| compound | symmetry | theory | net magnetic moment μ [μB per atom] |
|---|---|---|---|
| LuPt | Pm-3m | GGA-PBEsol | 0.00 |